DFT results

Compound & Symmetry & System & Theory & Result \\
\hline
ordered Hf$_{0.5}$Zr$_{0.5}$O$_2$ & Pc, monoclinic & carbon atom occupying an oxygen lattice site complexed with a titanium atom occupying a hafnium lattice site, polar orthorhombic phase, Hf and Zr in alternate (001) planes, charge +2, at a 3-fold site of O, C1 symmetry & RPBE at r²SCAN's lattice & average C–O bond length over 2 bonds to the defect C 1.475 Å \\
monoclinic ZrO$_2$ & P2$_1$/c, monoclinic & aluminum atom occupying a zirconium lattice site complexed with a carbon atom occupying an oxygen lattice site, charge +1, at a 3-fold site of O, C1 symmetry & PBEsol at r²SCAN's lattice & average C–O bond length over 2 bonds to the defect C 1.445 Å; average Al–O bond length over 2 bonds to the defect Al 1.880 Å \\